Simulation summary

- ScSbSe2Te, nanosheet, double layer, interlayer rotation 180°, Te at the Se top site: PBE+D3(BJ) (remark: doubtful) ionization energy 3.92 eV
- PbBr2, nanosheet, parallel-stacked bilayer, Br on top of Br: HSE06@PBE ionization energy 7.52 eV
- BiSbSe2Te, nanosheet: PBE+D3 ionization energy 5.54 eV
- WS2, nanosheet, untwisted bilayer, S facing a hollow of the other layer: rev-vdW-DF2 (remark: doubtful) ionization energy 5.50 eV
- Bi2SeTe2, nanosheet, bilayer, parallel stacking, Te over Se: MS2 (remark: doubtful) ionization energy 5.87 eV
- SnS2, sheet: LDA ionization energy 6.92 eV
- Sb2Se3, nanosheet, bilayer, parallel stacking, Se over Sb: optB88-vdW ionization energy 5.55 eV
- Sb2SeTe2, nanosheet: PBE+D3 (remark: doubtful) ionization energy 4.71 eV